| Formula | Case | Method | Remark | Result |
|---|---|---|---|---|
| gas-phase ligand-exchange reaction InF3 + SiH2I2 → InF2I + SiH2FI | - | ωB97M-V//ωB97X-D3(BJ) | not checked against measurements | molar reaction enthalpy ΔrH at T = 298 K -150.6 kJ/mol; Gibbs free energy of the products relative to the reactants at 100 °C and 1 bar -154.9 kJ/mol; Gibbs free energy of the products relative to the reactants at 200 °C and 1 bar -156.0 kJ/mol; Gibbs free energy of the products relative to the reactants at 300 °C and 1 bar -157.1 kJ/mol; Gibbs free energy of the products relative to the reactants at 400 °C and 1 bar -158.1 kJ/mol |
| gas-phase protolysis WH2Cp2 + HN(CH3)2 → WH(N(CH3)2)Cp2 + H2 | - | PBE0-D3(BJ)//ωB97X-D3(BJ) | the same calculation in ωB97M-V missed its lab check on transition metals' reaction enthalpies | molar reaction enthalpy ΔrH at T = 298 K 43.5 kJ/mol |
| the gas-phase insertion CuI + SiCl2 → Cu(SiCl2I) | - | r2SCAN-D4//ωB97X-D3(BJ) | the same calculation in ωB97M-V missed its lab check on transition metals' reaction enthalpies | molar reaction enthalpy ΔrH at T = 298 K -150.5 kJ/mol |
| gas-phase formation of WO2(SiHCl2)Cl and HCl from WO2Cl2 and SiH2Cl2 by silylation | - | ωB97M-V//ωB97X-D3(BJ) | not checked against measurements | molar reaction enthalpy ΔrH at T = 298 K 118.4 kJ/mol; Gibbs free energy of the products relative to the reactants at 100 °C and 1 bar 123.1 kJ/mol; Gibbs free energy of the products relative to the reactants at 200 °C and 1 bar 125.4 kJ/mol; Gibbs free energy of the products relative to the reactants at 300 °C and 1 bar 127.6 kJ/mol; Gibbs free energy of the products relative to the reactants at 400 °C and 1 bar 129.9 kJ/mol |
| gas-phase ligand exchange Sc(Me-amd)Cp2 + SiH3N(CH3)2 → Sc(N(CH3)2)Cp2 + SiH3N(C(CH3)(NCH3))(CH3) | Me-amd: N,N'-dimethylacetamidinate | ωB97M-V//ωB97X-D3(BJ) | not checked against measurements | molar reaction enthalpy ΔrH at T = 298 K 112.1 kJ/mol; Gibbs free energy of the products relative to the reactants at 100 °C and 1 bar 120.1 kJ/mol; Gibbs free energy of the products relative to the reactants at 200 °C and 1 bar 121.5 kJ/mol; Gibbs free energy of the products relative to the reactants at 300 °C and 1 bar 122.8 kJ/mol; Gibbs free energy of the products relative to the reactants at 400 °C and 1 bar 124.0 kJ/mol |
| reaction of GeCl4 with H2O2 to form GeCl3OOH and HCl in the gas phase | - | CCSD(T)//ωB97X-D3(BJ) | - | molar reaction enthalpy ΔrH at T = 298 K 25.0 kJ/mol |
| gas-phase reaction Ru(EtCp)(dmpd) + SiH(NH2)3 → RuH(EtCp) + Si(NH2)3(CH(C(CH2)(CH3))2) | second reactant: a molecular model of a hydride on nitride; surface modeled: silicon nitride; dmpd: 2,4-dimethylpentadienyl | r2SCAN-D4//ωB97X-D3(BJ) | not checked against measurements | molar reaction enthalpy ΔrH at T = 298 K 303.9 kJ/mol |
| reaction of W(OH)3Br2 with H2O to form W(OH)4Br and HBr in the gas phase | - | PW6B95-D3(BJ)//ωB97X-D3(BJ) | the same calculation in ωB97M-V missed its lab check on transition metals' reaction enthalpies; strong spin-orbit coupling is left out | molar reaction enthalpy ΔrH at T = 298 K 18.8 kJ/mol |